Relaxed structures from a DFT study of a Si vacancy near the interface of SiO2 on 4H-SiC(1-100)

They can include metastable forms and reference structures, such as a clean host or a free molecule. Learned potentials proposed many of the starting structures, and made any amorphous part.

A periodic cell (C80H4O69Si111, charge +1, net moment 1 μB), relaxed in r2SCAN:
264
Lattice="12.3112 0 0 0 10.0772 0 -0.1149 0.7693 25.09" pbc="T T T"
Si 7.611 5.16 0.184
Si 4.515 5.27 0.173
C 7.746 7.067 0.208
C 1.467 7.174 0.245
C 4.589 7.184 0.156
H 3.009 10.021 0.177
Si 1.463 5.283 0.315
Si 10.733 5.139 0.355
C 10.722 7.032 0.382
Si 6.082 2.689 1.148
Si 3.011 2.775 1.122
C 9.137 4.537 1.14
C 6.064 4.57 1.059
Si 3.035 7.752 1.123
Si 6.146 7.763 1.051
Si 12.276 2.646 1.165
Si 9.169 2.694 1.241
C 12.284 4.532 1.183
C 3.023 4.667 1.189
Si 9.194 7.753 1.208
Si 12.259 7.755 1.193
C 3.016 9.622 1.201
C 6.146 9.648 1.179
C 9.16 9.65 1.217
C 12.199 9.633 1.218
Si 1.47 0.189 2.042
Si 4.568 0.196 2.013
C 1.512 2.081 2.034
C 4.537 2.091 2.015
Si 7.631 0.19 2.118
Si 10.69 0.187 2.13
C 7.616 2.082 2.091
C 10.725 2.081 2.089
Si 3.032 5.236 2.947
Si 6.102 5.206 2.875
Si 9.17 5.208 2.922
C 3.031 7.125 2.917
C 6.134 7.107 2.858
Si 12.267 5.2 2.954
C 9.188 7.105 2.963
C 12.26 7.102 2.957
Si 1.497 2.703 3.813
Si 4.554 2.691 3.804
Si 7.647 2.697 3.846
Si 10.731 2.708 3.845
C 1.5 4.59 3.845
C 4.582 4.582 3.81
C 7.631 4.59 3.817
C 10.715 4.598 3.832
Si 1.491 7.74 3.823
Si 4.578 7.727 3.764
Si 7.647 7.726 3.814
C 1.465 9.628 3.821
C 4.551 9.615 3.803
Si 10.722 7.739 3.855
C 7.627 9.611 3.911
C 10.684 9.628 3.907
Si 3.005 0.174 4.682
Si 6.052 0.158 4.696
Si 12.254 0.188 4.734
C 6.103 2.038 4.716
C 3.029 2.067 4.697
C 9.19 2.091 4.735
C 12.271 2.084 4.718
Si 9.151 0.206 4.812
Si 1.501 5.221 5.614
Si 4.597 5.178 5.588
Si 7.66 5.212 5.599
Si 10.725 5.238 5.61
C 1.494 7.114 5.607
C 4.576 7.1 5.559
C 7.651 7.146 5.603
C 10.712 7.148 5.634
Si 6.089 7.679 6.444
Si 6.177 2.612 6.49
Si -0.025 2.719 6.487
Si 3.046 2.692 6.462
Si 9.232 2.69 6.514
C 6.146 4.537 6.478
C 3.058 4.583 6.496
C 9.199 4.59 6.498
C 12.268 4.608 6.502
Si 3.034 7.722 6.478
Si 12.269 7.749 6.512
Si 9.178 7.804 6.534
C 3.027 9.611 6.453
C 12.272 9.635 6.504
C 9.103 9.735 6.645
C 4.609 2.04 7.314
Si 4.55 10.237 7.303
C 7.756 1.888 7.407
C 1.51 2.082 7.358
C 10.779 2.106 7.412
Si 1.498 10.267 7.378
Si 10.762 10.293 7.428
C 8.053 0.34 7.587
Si 6.144 5.217 8.227
C 6.159 7.152 8.217
Si -0.036 5.238 8.288
Si 3.064 5.223 8.281
Si 9.227 5.241 8.27
C -0.024 7.129 8.292
C 3.072 7.119 8.261
C 9.232 7.133 8.272
C 7.762 9.743 8.97
Si 1.507 2.708 9.13
Si 4.618 2.706 9.075
Si 7.705 2.699 9.134
C 7.676 4.597 9.084
Si 4.632 7.734 9.129
Si 7.71 7.816 9.1
C 1.528 9.638 9.148
C 4.649 9.614 9.057
Si 10.78 2.737 9.2
C 1.505 4.597 9.15
C 4.626 4.602 9.151
C 10.746 4.625 9.219
Si 1.528 7.75 9.157
Si 10.754 7.764 9.195
C 10.794 9.653 9.188
C 3.08 2.058 9.903
C 6.135 2.095 9.945
Si 6.192 10.3 9.907
C 9.234 2.105 10.042
Si 3.092 10.242 9.981
Si 9.264 10.307 10.044
C 0.012 2.112 10.115
Si 0.009 10.286 10.096
Si 7.67 5.262 10.83
Si 1.504 5.247 10.923
C 1.541 7.139 10.932
C 4.687 7.126 10.905
C 7.704 7.181 10.887
Si 4.669 5.232 10.975
Si 10.742 5.279 11.03
C 10.736 7.17 10.997
Si 3.064 2.713 11.608
Si 6.094 2.699 11.704
C 3.058 4.601 11.738
C 6.191 9.699 11.68
Si 9.239 2.714 11.811
C 6.231 4.575 11.84
C 9.139 4.592 11.777
Si 3.139 7.708 11.766
Si -0.005 7.78 11.818
Si 6.201 7.829 11.794
C 3.117 9.582 11.76
C 9.25 9.716 11.825
Si 0.013 2.77 11.938
C -0.022 4.665 11.933
Si 9.197 7.844 11.862
C 0.014 9.642 11.885
C 1.643 2.06 12.646
C 4.546 2.105 12.576
C 7.627 2.139 12.622
Si 4.643 10.294 12.601
Si 7.676 10.351 12.646
C 10.763 2.107 12.728
Si 1.608 10.232 12.68
Si 10.79 10.309 12.795
O 8.707 4.972 13.145
O 3.317 6.937 13.217
O -0.048 7.119 13.317
O 6.395 7.52 13.42
Si 7.165 4.471 13.518
Si 3.019 5.346 13.451
O 8.979 7.58 13.486
Si 0.105 5.522 13.627
H 10.703 2.49 13.758
O 2.156 2.529 13.944
O 7.315 2.855 13.873
H 4.713 9.81 13.994
Si 3.8 2.779 14.125
O 1.592 5.261 14.192
O 1.781 9.705 14.198
O 7.608 9.738 14.156
O 4.035 4.408 14.315
Si 7.66 8.11 14.318
O 10.833 9.83 14.358
O 11.403 5.101 14.806
O 6.64 5.151 14.846
O 4.238 2.075 15.482
O 2.812 7.736 15.737
Si 1.785 8.999 15.655
O 7.654 7.833 15.908
O 0.255 8.529 15.937
Si 11.2 9.413 15.89
Si 11.358 4.691 16.375
Si 6.127 5.166 16.38
O 11.037 3.105 16.453
O 5.092 6.412 16.471
O 9.964 8.675 16.592
O 2.301 10.105 16.734
O 11.53 0.62 16.791
Si 3.997 7.525 16.84
Si 4.224 2.835 16.918
O 5.512 3.785 16.953
O 2.976 3.851 17.08
O 0.481 4.934 17.126
O 10.158 5.469 17.107
O 4.636 9.023 17.102
O 7.461 5.263 17.232
Si 8.509 8.36 17.229
Si 11.71 2.037 17.469
O 0.949 2.425 17.715
Si 3.599 10.151 17.721
Si 1.556 3.925 17.83
O 4.194 1.57 17.933
O 7.777 9.646 17.949
Si 8.817 5.541 18.012
O 3.248 7.103 18.22
O 8.671 7.151 18.333
O 11.035 2.138 18.927
O 8.894 4.377 19.158
O 3.179 9.598 19.187
O 1.83 4.335 19.368
Si 8.013 10.21 19.489
Si 3.325 8.019 19.558
O 9.585 9.792 19.619
O 7.888 1.793 19.775
O 4.806 7.778 20.152
Si 8.56 3.253 20.314
O 11.683 8.157 20.347
Si 11.28 2.16 20.529
O 2.077 7.616 20.478
O 7.006 9.321 20.462
Si 10.665 9.377 20.743
Si 1.208 4.336 20.859
O 0.205 3.078 21.005
O 9.905 2.794 21.099
O 0.389 5.732 21.051
Si 0.6 7.341 21.064
Si 6.103 8.076 21.062
O 11.529 10.72 21.054
O 6.927 6.685 21.246
O 7.778 4.18 21.437
O 2.433 4.14 21.941
O 9.668 8.98 21.949
Si 7.791 5.646 22.158
O 9.231 6.425 22.362
O 5.482 8.357 22.53
O 0.597 7.885 22.578
Si 9.366 7.894 23.07
O 2.911 8.96 23.127
Si 2.73 4.497 23.486
Si 1.378 8.781 23.647
Si 4.453 8.925 23.61
O 7.297 5.465 23.714
O 0.738 10.294 23.709
O 4.081 5.408 23.759
O 4.933 10.493 23.764
O 7.62 0.885 23.88
O 10.458 0.853 23.918
O 1.444 5.407 23.912
O 7.991 8.246 23.915
H 10.674 5.485 24.038
O 10.64 8.123 24.057
Si 11.949 1.027 24.581
Si 6.146 1.112 24.567
Si 9.038 1.198 24.623
O 2.847 3.251 24.57
O 12.188 2.647 24.779
O 5.944 2.721 24.763
O 9.05 2.82 24.834

A periodic cell (C80H4O69Si111, charge +1, net moment 1 μB), relaxed in r2SCAN:
264
Lattice="12.3112 0 0 0 10.0772 0 -0.1149 0.7693 25.09" pbc="T T T"
C 4.616 7.197 0.147
Si 7.624 5.162 0.17
Si 4.531 5.282 0.161
C 7.779 7.07 0.18
C 1.492 7.189 0.23
H 3.034 10.034 0.159
Si 10.75 5.138 0.335
Si 1.484 5.299 0.301
C 10.744 7.033 0.352
C 6.079 4.584 1.046
Si 6.098 2.699 1.126
Si 12.3 2.659 1.148
Si 3.029 2.792 1.11
C 9.156 4.548 1.121
Si 3.059 7.772 1.124
Si 6.164 7.785 1.057
C 6.175 9.664 1.148
Si 9.187 2.702 1.216
C 12.304 4.546 1.166
C 3.038 4.685 1.177
Si 9.216 7.781 1.206
Si 12.289 7.776 1.181
C 3.045 9.639 1.184
C 12.238 9.649 1.183
C 9.198 9.664 1.168
Si 1.502 0.206 2.035
Si 4.593 0.215 2.005
C 1.532 2.098 2.025
C 4.553 2.111 1.993
Si 7.667 0.202 2.08
Si 10.728 0.2 2.087
C 7.637 2.095 2.061
C 10.748 2.091 2.063
Si 6.112 5.224 2.867
Si 9.183 5.219 2.907
Si 12.285 5.209 2.94
Si 3.046 5.259 2.938
C 3.055 7.148 2.912
C 6.154 7.126 2.851
C 9.21 7.118 2.942
C 12.286 7.111 2.936
Si 1.515 2.716 3.81
Si 4.568 2.719 3.786
Si 7.653 2.719 3.82
Si 10.747 2.712 3.825
C 1.513 4.606 3.836
C 4.586 4.609 3.797
C 7.647 4.604 3.795
C 10.731 4.599 3.809
Si 7.664 7.747 3.817
Si 10.751 7.745 3.84
Si 1.516 7.758 3.823
Si 4.603 7.764 3.781
C 1.502 9.645 3.815
C 4.59 9.65 3.785
C 7.671 9.633 3.838
C 10.741 9.631 3.845
Si 3.049 0.196 4.697
Si 6.13 0.212 4.688
Si 9.19 0.207 4.729
Si 12.281 0.196 4.725
C 3.046 2.09 4.696
C 6.11 2.093 4.676
C 9.203 2.091 4.705
C 12.284 2.092 4.708
Si 1.505 5.234 5.613
Si 4.583 5.231 5.576
Si 7.66 5.225 5.584
Si 10.743 5.228 5.591
C 1.511 7.129 5.604
C 4.592 7.126 5.564
C 7.67 7.12 5.588
C 10.754 7.118 5.606
Si 6.104 2.703 6.445
C 5.956 9.574 6.381
C 9.376 9.577 6.427
Si 3.038 2.714 6.471
Si 9.228 2.702 6.479
Si 12.28 2.715 6.486
C 3.05 4.603 6.492
C 6.114 4.601 6.458
C 9.212 4.603 6.477
C 12.272 4.603 6.497
Si -0.03 7.75 6.509
Si 3.058 7.75 6.486
Si 6.141 7.733 6.485
Si 9.2 7.731 6.508
C -0.022 9.637 6.498
C 3.037 9.637 6.476
C 4.58 2.088 7.331
C 7.661 2.265 7.34
C 1.498 2.088 7.363
C 10.757 2.097 7.402
Si 1.506 10.274 7.39
Si 4.575 10.282 7.379
Si 10.761 10.287 7.429
Si 6.122 5.219 8.237
C 6.145 7.112 8.247
Si 3.054 5.228 8.285
Si 9.212 5.22 8.268
Si 12.264 5.231 8.287
C -0.036 7.124 8.29
C 3.063 7.123 8.27
C 9.216 7.112 8.273
Si 1.488 2.705 9.138
Si 4.592 2.713 9.088
Si 7.666 2.691 9.143
C 7.657 4.593 9.104
Si 4.623 7.734 9.148
C 4.592 9.619 9.127
Si 10.755 2.72 9.196
C 1.491 4.594 9.154
C 4.607 4.597 9.17
C 10.731 4.607 9.216
Si 1.516 7.747 9.162
Si 7.68 7.723 9.154
Si 10.733 7.749 9.194
C 1.505 9.635 9.163
C 10.769 9.639 9.188
C 7.692 9.559 9.324
C 3.054 2.051 9.922
C 6.106 2.07 9.965
C 9.204 2.078 10.031
Si 3.06 10.232 10.024
Si 6.12 10.272 9.992
C -0.012 2.101 10.118
Si -0.015 10.275 10.103
Si 9.239 10.277 10.064
Si 1.485 5.239 10.927
Si 7.648 5.227 10.858
C 1.52 7.129 10.938
C 4.665 7.115 10.933
C 7.683 7.119 10.949
Si 4.647 5.222 10.989
Si 10.721 5.259 11.029
C 10.715 7.151 11
Si 3.037 2.703 11.624
Si 6.065 2.674 11.724
Si 9.216 2.683 11.808
C 3.035 4.59 11.753
C 9.124 4.558 11.786
Si 3.112 7.699 11.785
Si -0.027 7.765 11.822
Si 6.176 7.8 11.839
C 3.076 9.57 11.803
C 6.138 9.676 11.77
Si -0.013 2.757 11.94
C 6.206 4.545 11.865
C -0.043 4.651 11.936
Si 9.178 7.814 11.889
C -0.014 9.628 11.895
C 9.233 9.693 11.858
C 4.515 2.089 12.601
C 7.605 2.113 12.643
C 1.614 2.049 12.662
C 10.739 2.086 12.732
Si 1.571 10.22 12.707
Si 4.592 10.276 12.667
Si 7.652 10.324 12.687
Si 10.77 10.29 12.815
O 8.697 4.941 13.155
O 3.284 6.927 13.237
O 12.241 7.106 13.322
Si 7.153 4.449 13.535
Si 2.991 5.336 13.465
O 6.381 7.489 13.466
O 8.973 7.556 13.518
Si 0.08 5.508 13.628
H 10.671 2.48 13.756
O 7.31 2.832 13.89
O 2.123 2.522 13.96
Si 3.767 2.773 14.141
H 4.631 9.815 14.07
O 1.562 5.246 14.203
O 1.725 9.709 14.232
O 7.607 9.712 14.199
O 4.008 4.401 14.332
Si 7.653 8.081 14.348
O 10.828 9.821 14.381
O 11.373 5.085 14.803
O 6.644 5.121 14.874
O 4.207 2.07 15.499
O 2.796 7.733 15.75
Si 1.76 8.99 15.679
O 7.646 7.799 15.939
Si 11.188 9.4 15.912
O 0.236 8.508 15.973
Si 11.331 4.679 16.37
Si 6.109 5.156 16.399
O 11.017 3.091 16.454
O 5.076 6.405 16.472
O 9.951 8.662 16.611
O 11.514 0.607 16.817
Si 3.986 7.521 16.846
O 2.279 10.093 16.761
Si 4.2 2.832 16.932
O 5.49 3.776 16.971
O 2.957 3.856 17.09
O 0.452 4.929 17.125
O 10.127 5.454 17.098
O 4.622 9.021 17.112
Si 8.501 8.342 17.247
O 7.426 5.26 17.279
Si 11.696 2.033 17.474
O 0.936 2.422 17.715
Si 3.584 10.146 17.735
Si 1.532 3.927 17.829
O 4.17 1.568 17.949
Si 8.803 5.531 18.026
O 7.766 9.633 17.957
O 3.244 7.097 18.23
O 8.672 7.14 18.359
O 11.029 2.152 18.935
O 8.902 4.365 19.168
O 3.176 9.59 19.206
O 1.801 4.342 19.367
Si 8.015 10.204 19.488
Si 3.326 8.011 19.567
O 9.591 9.793 19.608
O 7.888 1.784 19.777
O 4.809 7.772 20.159
Si 8.562 3.238 20.317
O 11.69 8.153 20.34
Si 11.281 2.16 20.535
O 2.084 7.601 20.493
O 7.017 9.314 20.469
Si 10.676 9.377 20.725
Si 1.201 4.339 20.864
O 0.2 3.079 21.023
O 11.542 10.715 21.041
O 9.901 2.777 21.113
O 0.379 5.733 21.069
Si 0.602 7.339 21.07
Si 6.112 8.067 21.057
O 6.939 6.674 21.229
O 7.777 4.165 21.439
O 2.44 4.148 21.93
O 9.678 8.98 21.933
Si 7.794 5.636 22.145
O 9.237 6.419 22.349
O 5.513 8.341 22.534
O 0.594 7.903 22.579
Si 9.369 7.889 23.04
O 2.939 8.954 23.105
Si 2.744 4.512 23.473
Si 1.407 8.796 23.63
Si 4.479 8.931 23.598
O 4.096 5.424 23.745
O 7.304 5.47 23.701
O 0.778 10.313 23.68
O 4.96 10.5 23.731
O 7.647 0.903 23.847
O 10.498 0.876 23.88
O 1.46 5.428 23.895
O 8.007 8.255 23.908
H 10.697 5.495 24.014
O 10.625 8.145 24.053
Si 11.989 1.049 24.549
Si 6.171 1.125 24.537
Si 9.072 1.216 24.581
O 2.859 3.268 24.557
O 5.962 2.734 24.738
O -0.09 2.667 24.758
O 9.08 2.836 24.805

A periodic cell (C80H4O69Si111, charge -1, net moment 1 μB), relaxed in r2SCAN:
264
Lattice="12.3112 0 0 0 10.0772 0 -0.1149 0.7693 25.09" pbc="T T T"
Si 7.629 5.168 0.191
Si 4.534 5.281 0.175
C 7.765 7.073 0.204
C 1.494 7.186 0.235
C 4.611 7.195 0.152
H 3.029 10.031 0.163
Si 1.483 5.296 0.313
Si 10.753 5.146 0.352
C 10.747 7.038 0.372
C 6.08 4.579 1.05
Si 6.101 2.693 1.138
Si 3.032 2.785 1.123
C 9.158 4.543 1.127
Si 3.06 7.767 1.132
Si 6.168 7.776 1.059
Si 9.188 2.699 1.227
Si 12.3 2.653 1.159
C -0.005 4.539 1.171
C 3.038 4.679 1.18
Si 9.218 7.762 1.201
Si 12.286 7.763 1.185
C 3.044 9.635 1.187
C 12.24 9.641 1.186
C 6.172 9.659 1.154
C 9.197 9.656 1.174
Si 1.504 0.197 2.043
Si 4.593 0.207 2.018
C 1.532 2.09 2.029
C 4.554 2.105 1.998
Si 7.668 0.192 2.092
Si 10.729 0.189 2.093
C 7.637 2.089 2.065
C 10.748 2.083 2.067
Si 6.114 5.221 2.88
Si 9.184 5.215 2.921
Si 3.05 5.254 2.949
C 3.057 7.142 2.914
C 6.153 7.12 2.853
C 9.211 7.111 2.947
C 12.29 7.104 2.94
Si 12.287 5.203 2.951
Si 1.517 2.708 3.82
Si 4.576 2.711 3.8
Si 7.652 2.708 3.834
Si 10.742 2.702 3.837
C 1.515 4.599 3.839
C 4.587 4.602 3.801
C 7.648 4.596 3.8
C 10.732 4.59 3.812
Si 7.667 7.741 3.82
Si 10.751 7.737 3.84
Si 1.518 7.751 3.826
Si 4.607 7.761 3.788
C 1.503 9.638 3.819
C 4.595 9.648 3.787
C 7.67 9.627 3.841
C 10.742 9.625 3.841
Si 3.056 0.185 4.703
Si 6.134 0.195 4.722
Si 9.193 0.192 4.734
Si 12.281 0.185 4.726
C 3.047 2.083 4.699
C 6.111 2.086 4.684
C 9.202 2.082 4.711
C 12.284 2.084 4.71
Si 1.509 5.229 5.619
Si 4.59 5.23 5.584
Si 7.658 5.222 5.594
Si 10.74 5.22 5.598
C 1.515 7.123 5.607
C 4.596 7.12 5.567
C 7.67 7.115 5.59
C 10.757 7.106 5.604
C 6.009 9.592 6.41
C 9.384 9.562 6.417
Si 3.046 2.706 6.476
Si 6.134 2.682 6.468
Si 9.196 2.682 6.5
Si 12.276 2.706 6.49
C 3.052 4.597 6.494
C 6.112 4.593 6.46
C 9.213 4.594 6.478
C 12.273 4.595 6.498
Si -0.03 7.747 6.502
Si 9.204 7.731 6.497
Si 3.065 7.75 6.481
Si 6.145 7.765 6.482
C -0.019 9.634 6.501
C 3.04 9.636 6.483
C 4.582 2.081 7.331
C 1.497 2.082 7.362
C 10.754 2.09 7.402
C 7.658 2.205 7.353
Si 1.511 10.265 7.378
Si 4.608 10.266 7.358
Si 10.754 10.275 7.414
Si 6.128 5.222 8.232
C 6.146 7.113 8.245
Si 3.058 5.226 8.282
Si 9.204 5.221 8.264
Si 12.261 5.228 8.283
C -0.036 7.121 8.289
C 3.064 7.12 8.27
C 9.214 7.114 8.271
Si 1.489 2.699 9.131
Si 4.598 2.705 9.081
Si 7.662 2.681 9.111
C 7.656 4.594 9.111
Si 4.629 7.737 9.14
Si 7.677 7.757 9.142
C 4.595 9.618 9.127
Si 10.748 2.715 9.19
C 1.491 4.591 9.152
C 4.609 4.595 9.17
C 10.73 4.606 9.215
Si 1.516 7.746 9.153
Si 10.728 7.752 9.183
C 1.504 9.632 9.162
C 10.764 9.639 9.186
C 7.689 9.585 9.294
C 3.053 2.049 9.919
C 6.106 2.071 9.967
C 9.2 2.082 10.031
Si 3.066 10.228 10.01
Si 6.137 10.269 9.977
Si 9.217 10.279 10.041
C -0.013 2.1 10.115
Si -0.021 10.272 10.089
Si 7.649 5.235 10.849
Si 1.486 5.238 10.918
C 1.52 7.128 10.936
C 4.666 7.115 10.933
C 7.683 7.126 10.948
Si 4.652 5.221 10.981
Si 10.717 5.26 11.02
C 10.714 7.152 10.998
Si 3.038 2.7 11.614
Si 6.069 2.674 11.713
C 3.035 4.588 11.75
Si 9.21 2.685 11.797
C 9.124 4.561 11.784
Si 3.114 7.699 11.777
Si -0.029 7.766 11.812
Si 6.178 7.806 11.831
C 3.074 9.57 11.801
C 6.13 9.68 11.774
Si -0.015 2.755 11.93
C 6.207 4.548 11.866
C -0.044 4.651 11.932
Si 9.175 7.821 11.877
C -0.017 9.628 11.891
C 9.232 9.698 11.855
C 4.515 2.091 12.599
C 7.604 2.116 12.638
C 1.612 2.051 12.654
C 10.738 2.091 12.726
Si 1.569 10.223 12.689
Si 4.591 10.276 12.66
Si 7.649 10.327 12.674
Si 10.763 10.295 12.799
O 8.701 4.941 13.159
O 3.279 6.927 13.237
O 12.243 7.107 13.319
Si 7.155 4.446 13.522
Si 2.99 5.335 13.453
O 6.381 7.493 13.468
O 8.978 7.562 13.518
Si 0.083 5.508 13.612
H 10.67 2.485 13.749
O 7.309 2.835 13.895
O 2.121 2.521 13.959
Si 3.765 2.774 14.125
H 4.61 9.828 14.07
O 1.563 5.247 14.203
O 1.715 9.723 14.228
O 7.61 9.72 14.198
O 4.002 4.403 14.336
Si 7.655 8.09 14.335
O 10.832 9.838 14.381
O 11.382 5.091 14.804
O 6.656 5.12 14.874
O 4.196 2.077 15.496
O 2.793 7.745 15.744
Si 1.758 9.001 15.665
O 7.649 7.808 15.935
Si 11.189 9.409 15.901
O 0.237 8.517 15.977
Si 11.329 4.682 16.364
Si 6.108 5.162 16.385
O 11.02 3.093 16.455
O 5.076 6.414 16.46
O 9.957 8.67 16.612
O 11.514 0.608 16.827
Si 3.988 7.532 16.83
O 2.277 10.099 16.756
Si 4.192 2.843 16.919
O 5.482 3.788 16.968
O 2.951 3.867 17.094
O 0.44 4.932 17.142
O 10.114 5.448 17.087
O 4.624 9.032 17.101
Si 8.503 8.348 17.239
O 7.408 5.272 17.294
Si 11.697 2.035 17.476
O 0.937 2.426 17.719
Si 3.584 10.155 17.724
Si 1.529 3.932 17.836
O 4.166 1.579 17.943
Si 8.795 5.535 18.022
O 7.774 9.637 17.962
O 3.252 7.106 18.218
O 8.678 7.145 18.352
O 11.032 2.16 18.937
O 8.9 4.367 19.163
O 3.184 9.597 19.197
O 1.807 4.341 19.374
Si 8.02 10.204 19.497
Si 3.336 8.016 19.558
O 9.596 9.798 19.615
O 7.891 1.788 19.782
O 4.821 7.777 20.14
Si 8.562 3.249 20.324
O 11.698 8.162 20.34
Si 11.283 2.166 20.539
O 2.089 7.602 20.473
O 7.017 9.317 20.471
Si 10.676 9.378 20.74
Si 1.207 4.345 20.875
O 0.202 3.086 21.021
O 11.544 10.721 21.04
O 9.905 2.788 21.111
O 0.385 5.74 21.061
Si 0.612 7.348 21.072
Si 6.112 8.068 21.067
O 6.935 6.674 21.232
O 7.781 4.18 21.439
O 2.442 4.153 21.939
O 9.677 8.979 21.937
Si 7.802 5.65 22.163
O 9.243 6.431 22.339
O 5.488 8.338 22.526
O 0.617 7.907 22.573
Si 9.377 7.896 23.067
O 2.938 8.966 23.109
Si 2.746 4.514 23.491
Si 1.408 8.796 23.648
Si 4.475 8.93 23.617
O 4.098 5.424 23.748
O 7.315 5.474 23.71
O 0.77 10.31 23.677
O 4.971 10.495 23.729
O 7.649 0.903 23.852
O 10.497 0.876 23.883
O 1.459 5.429 23.898
O 7.998 8.242 23.896
H 10.695 5.501 24.031
O 10.653 8.13 24.042
Si 11.986 1.041 24.564
Si 6.174 1.119 24.555
Si 9.072 1.209 24.601
O 2.858 3.264 24.561
O 5.962 2.729 24.742
O -0.089 2.661 24.762
O 9.082 2.831 24.81
